{"formula": "rhombohedral bismuth triselenide", "sg": "R-3m, no. 166", "case": "substitutional Sc impurity at the Bi site (ScBi)", "xc": "r2SCAN+rVV10", "nearest-neighbour Sc–Se distance, charge state 0 [Å]": 2.73, "scandium displacement from the lattice site in the 0 charge state [Å]": 0.20}